DFT results

We ran r2SCAN with HSE06 band edges on interstitial H in tetragonal BaO2 (I4/mmm) and found that its transition level ε(−1/+1) measured from the VBM is 0.98 eV and its transition level ε(−1/+1) measured down from the CBM is 2.84 eV.
When NaCrP2Se6 (C2) is calculated with r2SCAN+rVV10, the saturation magnetisation μ_0M_s is 0.15 T.
We ran hybrid DFT (HSE06) on the (100) face of Ag3In2(PO4)3 (C2/c) (terminated by O over O and Ag3P, from the bulk band edges) and found that its ionization energy is 6.96 eV.
We ran r2SCAN+rVV10 with HSE06 band edges on the Tb_Dy defect in Cs3Tb2DyS6 (C2/m) (under the most favorable growth conditions for the defect) and found that its formation energy in the +2 charge state with the Fermi level at the valence band maximum is 0.30 eV, its formation energy in the +1 charge state with the Fermi level at the valence band maximum is -0.04 eV and its formation energy in the 0 charge state with the Fermi level at the valence band maximum is -0.01 eV.
We ran r2SCAN+rVV10 on the (10-11) surface of La8IrSe4S3 (R-3m) (ending in Se (out of Se2S2) over 3 La (out of 4 La) and IrSe2S and, on the other side, ending in La (out of 4 La) over SeS2 (out of Se2S2) and 4 La) and found that its averaged surface energy E_surf is 1.28 J m⁻² and its mean direction-averaged surface stress (tensile positive) is 0.0 N/m.
When Mg2(BO3)F (Pnma) is calculated with r2SCAN with HSE06 band edges (remark: only lower bounds), the n-type pinning energy below the conduction band minimum is 1.75 eV.
When the (110) face of CaFeOSe (Cmc21) (terminated by O over Fe and, on the other side, terminated by CaSe over CaSe) is calculated with DFT (r2SCAN), the averaged surface energy E_surf is 0.64 J m⁻², the ESS − EV (filled surface states) is 0.17 eV and the mean direction-averaged surface stress (tensile positive) is 0.0 N/m.
When the (10-10) face of Ag3BiTe3 (R-3) (terminated by Ag3BiTe3 over Ag3BiTe3, from the bulk band edges) is calculated with r2SCAN+rVV10, the CBM depth below vacuum is 4.16 eV.
We ran DFT (r2SCAN) on the (011) face of MgNiIr (Imma) (terminated by half a layer of Mg over Ni2Ir) and found that its electron work function is 3.99 eV.
We ran DFT (r2SCAN) on the (101) surface of YNiB4 (I4/mmm) (ending in 2 B over 2 Ni and, on the other side, ending in NiB2 over Y) and found that its averaged surface energy E_surf is 2.64 J m⁻² and its mean direction-averaged surface stress (tensile positive) is 2.1 N/m.
We ran hybrid DFT (HSE06) on the V_H defect in CH10AlFN2O6P2 (Cmcm) (frac. coords [0, 0.52, 0.63], Wyckoff symbol 8f) and found that its transition level ε(0/+1) measured from the VBM is 1.48 eV, its transition level ε(0/+1) measured down from the CBM is 5.85 eV, its transition level ε(−1/0) measured from the VBM is 4.03 eV and its transition level ε(−1/0) measured down from the CBM is 3.30 eV.
We ran r2SCAN+rVV10 on the (0001) face of Cs3Nb2Br9 (P63/mmc) (terminated by Cs over 3 Br) and found that its mean tensile surface stress (τ11 + τ22)/2 is 0.1 N/m.
When the Al_Sb defect in rhombohedral antimony triiodide (R-3) is calculated with r2SCAN+rVV10 with HSE06 band edges (remark: further charges may be stable), the transition level ε(−1/0) measured from the VBM is 2.33 eV, the transition level ε(−1/0) measured down from the CBM is 0.28 eV, the transition level ε(−2/−1) measured from the VBM is 2.48 eV and the transition level ε(−2/−1) measured down from the CBM is 0.13 eV.
When vanadium substituting for Hf in Tl2HfSe3 (P21/m) is calculated with r2SCAN+rVV10 with HSE06 band edges (remark: further charges may be stable), the zero-phonon line (ZPL) for electron capture at q = -1 is 0.59 eV, the relaxation energy for electron capture in charge state -1 is 0.31 eV, the mean phonon energy ħω for electron capture at q = -1 is 19 meV, the lower bound on the Huang–Rhys factor S for electron capture in charge state -1 is 16.1 and the configuration-coordinate crossing-point barrier for electron capture by the -1 charge state is 0.07 eV.
When the (100) surface of In4Te3 (Pnnm) (ending in In over In and InTe3, from the bulk band edges) is calculated with r2SCAN+rVV10, the ionization energy is 4.17 eV.
When the (0001) face of KTe3O6F (R-3) (terminated by K over 3 O) is calculated with DFT (r2SCAN), the mean tensile surface stress (τ11 + τ22)/2 is -0.2 N/m.